Computed values

Crystal & System & Theory & Remark & Result \\
\hline
amorphous SiCN:H with a hydrogen content of 39 at.% (simulation cell Si36N22C28H54) & reaction Si-H + CH3OH → Si-OCH3 + H2 of one molecule with one Si-H bond, at one 1.49 Å bond picked as typical, with the attacked Si bonded to 1 H, 2 N and 1 C, and the leaving H to 1 Si, with the molecule beside it, before it reacts & r²SCAN+rVV10 & the glass is a bond-switching model & Si–H distance for the scissile bond (attacked to departing atom) 1.49 Å; interatomic distance from the attacked Si center to the O of the reacting molecule 4.09 Å; distance between the attacking molecule's oxygen and the transferring hydrogen 0.98 Å; internuclear distance r between the leaving and transferred H atoms 4.57 Å \\
amorphous SiN:H containing 20 at.% hydrogen (modeled as Si44N62H26) & reaction Si-H + H2S → Si-SH + H2 of one molecule with one Si-H bond, at one 1.48 Å bond picked as typical, with the attacked Si bonded to 2 H and 2 N, and the leaving H to 1 Si, with the molecule beside it, before it reacts & r²SCAN+rVV10 & the glass is a bond-switching model; other bonds change too & Si–H distance for the scissile bond (attacked to departing atom) 1.48 Å; interatomic distance from the attacked Si center to the S of the reacting molecule 3.37 Å; distance between the attacking molecule's sulfur and the transferring hydrogen 1.36 Å; internuclear distance r between the leaving and transferred H atoms 2.29 Å \\